Computed values

Q: What does PET-MAD-S 1.6 (machine-learned potential) give for InGa5AlP7 (space group R3m)?
A: The volume is 21.0 Å³/atom.